| Compound | Symmetry | Case | Theory | Result | measured |
|---|---|---|---|---|---|
| InAlN2 | Pmc21 | - | DFT-PBEsol | volume per atom 13 A^3/atom | - |
| trigonal ZnCoOS | P3m1 | - | SCAN | total magnetic moment per atom 0.8 μB/atom | - |
| trigonal Ca2BaAs2 | P-3m1 | - | HSE06@PBE | theoretical energy gap 2.1 eV | - |
| cubic Sn3ScSi4 | Pm-3m | -0.75% isotropic strain within the (001) plane | DFT-PBEsol | near-Fermi-level density of states (DOS, window half-width ≈ 0.2 eV) 0.587 states/eV per atom; strain energy per atom 1.367 meV atom⁻¹; average in-plane stress (σ_xx + σ_yy)/2 (tensile > 0) -1.397 GPa | - |
| cubic Cu3Ag2Se4 | P-43m | +1.6% isotropic strain within the (001) plane | DFT-PBEsol | volume per atom 21 A^3/atom | - |
| cubic Zn3Zr | Pm-3m | - | DFT-r2SCAN | volume per atom 16 A^3/atom | - |
| HTaO3 | R-3 | - | MACE-MPA-0 (machine-learned potential) | volume per atom 12 A^3/atom | - |
| orthorhombic ZnSiO3 | Imm2 | -1% isotropic strain within the (010) plane | PET-OMat-S (machine-learned potential) | strain energy per atom 2.880 meV atom⁻¹; average in-plane stress (σ_xx + σ_yy)/2 (tensile > 0) -5.227 GPa | - |
| cubic AuGe2 | Fm-3m | - | MS2 | volume per atom 20 A^3/atom | - |
| ZrTiSe4 | P2/m | -1.2% biaxial strain in the (100) plane | r2SCAN+D3(BJ) | longest Zr–neighbour distance in the first coordination sphere 2.659 Å; strain along the (100) plane normal 0.645 % | - |
| rhombohedral Mo2WNb2 | R-3m | -3% isotropic strain within the (0001) plane | DFT-r2SCAN | a 4.405 Å; length of lattice vector c 14.49 Å; volumetric mass density 11.49 g/cm3; mean distance to the closest neighbouring atom 2.706 Å; distance from molybdenum to the closest atom in its first coordination shell 2.693 Å; longest Mo–neighbour distance in the first coordination sphere 2.922 Å | - |
| monoclinic Ta3SbO10 | Pm | - | HSE06@PBE | theoretical energy gap 2.6 eV | - |
| NaSn2As2 | R-3m | +1% biaxial strain in the (0001) plane | DFT-PBEsol | strain along the (0001) plane normal -0.785 % | - |
| Co3InGaO6 | Cm | - | DFT-r2SCAN | total magnetic moment per atom 0.0 μB/atom | - |
| cubic Laves phase Al2Y | - | - | DFT-r2SCAN | volumetric mass density 3.923 g/cm3; mean distance to the closest neighbouring atom 2.935 Å; a 7.850 Å; ⟨d⟩ from the Y site to its 16 NNs 3.291 Å | density = 3.933 g/cm³ (X-ray density), a = 7.86 Å (MgCu2 type (C15)) |
| rhombohedral GaAlO3 | R3c | -0.5% axial strain in the [0001] direction | DFT-PBEsol | volume per atom 9 A^3/atom | - |